{"formula": "2H-WSeS", "sg": "P6_3mc", "xc": "r2SCAN", "E_f [eV atom⁻¹]": -0.75}
{"formula": "hexagonal Ru3Lu3SiAs2", "sg": "P-62m", "xc": "r2SCAN", "E_f [eV atom⁻¹]": -1.10}